compound; symmetry; system; method; remark; shortest Li-O distance (among the unstrained crystal's neighbours, at the highest stress) [Å]; longest Li-O distance (among the unstrained crystal's neighbours, at the highest stress) [Å]; shortest Ta-O distance (among the unstrained crystal's neighbours, at the highest stress) [Å]; longest Ta-O distance (among the unstrained crystal's neighbours, at the highest stress) [Å]
rhombohedral lithium tantalate (LiTaO3); R3c, #161; LiNbO3-type phase, stretched in the [10-11] direction under uniaxial stress conditions; r²SCAN; past the first instability in r2SCAN; 2.01; 3.62; 1.83; 2.42